Simulation summary

[RPBE] AcRhSi (110) (P213, No. 198) (remark: on (110), nearest to Rh and Si): barrier to splitting gaseous N2 in RPBE = 0.97 eV, barrier to splitting adsorbed N2 in RPBE = 1.35 eV, transition-state energy for splitting N2 in RPBE = 0.97 eV, energy of N2's fragments side by side in RPBE = -0.16 eV
[RPBE] TaFeP (210) (Pnma, No. 62) (remark: on (210), nearest to Fe): barrier to splitting gaseous N2 in RPBE = 0.96 eV, barrier to splitting adsorbed N2 in RPBE = 1.45 eV, transition-state energy for splitting N2 in RPBE = 0.96 eV, energy of N2's fragments side by side in RPBE = 0.56 eV
[RPBE] ThOs2B2 (Fddd), (111) surface (remark: on (111), nearest to B and Th): barrier to splitting gaseous N2 in RPBE = 0.69 eV
[RPBE] ZrV2Ru5Ge2 (0001) (R-3m, No. 166) (remark: on the Zr side of (0001), with the saddle 0.25 eV below the gas): barrier to splitting gaseous N2 in RPBE = 0.00 eV
[RPBE] Lu2Ru2Al (11-1) (C2/c, No. 15) (remark: on (11−1), nearest to Ru): barrier to splitting gaseous N2 in RPBE = 0.26 eV, barrier to splitting adsorbed N2 in RPBE = 1.25 eV, transition-state energy for splitting N2 in RPBE = 0.26 eV, energy of N2's fragments side by side in RPBE = -0.93 eV
[RPBE] YNiGa (Pnma), (101) surface (remark: on (101), nearest to Ni): barrier to splitting gaseous N2 in RPBE = 0.39 eV, barrier to splitting adsorbed N2 in RPBE = 1.01 eV, transition-state energy for splitting N2 in RPBE = 0.39 eV, energy of N2's fragments side by side in RPBE = -0.60 eV
[RPBE] NdZnGa (P63mc), (0001) surface (remark: on the Nd side of (0001), with the saddle 0.57 eV below the gas): barrier to splitting gaseous N2 in RPBE = 0.00 eV
[RPBE] CaY2SnC (001) (P4/mmm, No. 123) (remark: on the Y2C side of (001), nearest to C and Y): barrier to splitting gaseous N2 in RPBE = 0.56 eV, energy of N2's fragments side by side in RPBE = -2.35 eV
[RPBE] TiV2Ru5Ge2 (R-3m), (0001) surface (remark: on the Ru side of (0001), nearest to V): barrier to splitting gaseous N2 in RPBE = 0.22 eV, barrier to splitting adsorbed N2 in RPBE = 0.83 eV, transition-state energy for splitting N2 in RPBE = 0.22 eV, energy of N2's fragments side by side in RPBE = -1.63 eV
[RPBE] DyRu3B2 (10-10) (P6/mmm, No. 191): barrier to splitting gaseous N2 in RPBE = 0.51 eV, barrier to splitting adsorbed N2 in RPBE = 1.68 eV, transition-state energy for splitting N2 in RPBE = 0.51 eV, adsorption energy of whole N2 in RPBE = -1.17 eV, energy of N2's fragments side by side in RPBE = -1.03 eV
[RPBE] W2MoReC4 (001) (Pmm2, No. 25) (remark: on the WRe side of (001), nearest to Re and W): barrier to splitting gaseous N2 in RPBE = 0.45 eV, barrier to splitting adsorbed N2 in RPBE = 0.95 eV, transition-state energy for splitting N2 in RPBE = 0.45 eV, energy of N2's fragments side by side in RPBE = -0.28 eV
[RPBE] YOs2B2 (Fddd), (111) surface (remark: on (111), nearest to B and Os): barrier to splitting gaseous N2 in RPBE = 0.37 eV, barrier to splitting adsorbed N2 in RPBE = 1.44 eV, transition-state energy for splitting N2 in RPBE = 0.37 eV, energy of N2's fragments side by side in RPBE = -0.95 eV
[RPBE] Tb2Ni3Ir (R-3m), (10-11) surface: barrier to splitting gaseous N2 in RPBE = 0.53 eV, barrier to splitting adsorbed N2 in RPBE = 1.70 eV, transition-state energy for splitting N2 in RPBE = 0.53 eV, adsorption energy of whole N2 in RPBE = -1.17 eV
[RPBE] Th2Ni7RhP (Amm2), (010) surface: barrier to splitting gaseous N2 in RPBE = 0.11 eV, barrier to splitting adsorbed N2 in RPBE = 1.09 eV, transition-state energy for splitting N2 in RPBE = 0.11 eV, adsorption energy of whole N2 in RPBE = -0.98 eV, energy of N2's fragments side by side in RPBE = -0.89 eV
[RPBE] LaRuGa (001) (P4/nmm, No. 129) (remark: on (001), nearest to Ga and Ru): barrier to splitting gaseous N2 in RPBE = 1.86 eV, barrier to splitting adsorbed N2 in RPBE = 1.97 eV, transition-state energy for splitting N2 in RPBE = 1.86 eV
[RPBE] ScRuGe (11-21) (P-62m, No. 189) (remark: on the ScGe side of (11−21), nearest to Ge and Ru): barrier to splitting gaseous N2 in RPBE = 1.02 eV, barrier to splitting adsorbed N2 in RPBE = 1.38 eV, transition-state energy for splitting N2 in RPBE = 1.02 eV
[RPBE] V3ReRu4Ge2 (0001) (R-3m, No. 166) (remark: on the Ru side of (0001), nearest to Ru): barrier to splitting gaseous N2 in RPBE = 0.48 eV
[RPBE] V3GeN (130) (Cmcm, No. 63): barrier to splitting gaseous N2 in RPBE = 0.97 eV, transition-state energy for splitting N2 in RPBE = 0.97 eV, adsorption energy of whole N2 in RPBE = -0.28 eV, energy of N2's fragments side by side in RPBE = -0.87 eV
[RPBE] Rh2Ir2Be3 (001) (I4/mmm, No. 139): barrier to splitting gaseous N2 in RPBE = 1.30 eV, barrier to splitting adsorbed N2 in RPBE = 1.79 eV, transition-state energy for splitting N2 in RPBE = 1.30 eV, adsorption energy of whole N2 in RPBE = -0.49 eV, energy of N2's fragments side by side in RPBE = 1.00 eV
[RPBE] LaTbNi2Si4 (011) (Amm2, No. 38) (remark: on the Tb side of (011), nearest to Si): barrier to splitting gaseous N2 in RPBE = 0.97 eV, barrier to splitting adsorbed N2 in RPBE = 1.31 eV, transition-state energy for splitting N2 in RPBE = 0.97 eV, energy of N2's fragments side by side in RPBE = -0.57 eV
[RPBE] ScRhSi (101) (Pnma, No. 62) (remark: on (101), nearest to Si): barrier to splitting gaseous N2 in RPBE = 0.53 eV, barrier to splitting adsorbed N2 in RPBE = 0.85 eV, transition-state energy for splitting N2 in RPBE = 0.53 eV, energy of N2's fragments side by side in RPBE = -0.99 eV
[RPBE] Er2Ni2Ga (001) (Immm, No. 71) (remark: on (001), nearest to Ni): barrier to splitting gaseous N2 in RPBE = 0.69 eV, barrier to splitting adsorbed N2 in RPBE = 0.99 eV, transition-state energy for splitting N2 in RPBE = 0.69 eV, energy of N2's fragments side by side in RPBE = -1.56 eV
[RPBE] Er2MgNi2 (010) (Cmmm, No. 65) (remark: on the Er side of (010), nearest to Ni): barrier to splitting gaseous N2 in RPBE = 0.49 eV, barrier to splitting adsorbed N2 in RPBE = 1.22 eV, transition-state energy for splitting N2 in RPBE = 0.49 eV, energy of N2's fragments side by side in RPBE = -1.14 eV
[RPBE] YRu2 (111) (Fd-3m, No. 227) (remark: on (111), nearest to Ru): barrier to splitting gaseous N2 in RPBE = 0.12 eV, barrier to splitting adsorbed N2 in RPBE = 1.07 eV, transition-state energy for splitting N2 in RPBE = 0.12 eV, energy of N2's fragments side by side in RPBE = -0.61 eV